DFT results

Within DFT-HSE06, Al4N3As (Cm) (remark: doubtful) is found to have a calculated band gap of 0.3 eV.
Within DFT-HSE06, CaCu5-type SrPt5 (remark: without LO-TO splitting) is found to have a top optical phonon of 213 cm-1.